Formula, Symmetry, Case, Method, Result
zinc-blende GaP, F-43m, "Te on P's site next to Zn on Ga's site, charge 0, atom: Te with 3 Ga at 2.61 Å and 1 Zn at 2.65 Å, part of the defect", DFT-r2SCAN, QTAIM atomic charge of Te in the ground state -0.49 e
zinc-blende CdTe, F-43m, "vacancy of Cd next to a vacancy of Te, charge 0, atom: Te with 3 Cd at 2.77 to 2.79 Å, 2.5 Å from the defect", DFT-r2SCAN, QTAIM atomic charge of Te in the ground state -0.53 e; Δq_Bader(Te) relative to the pristine bulk 0.07 e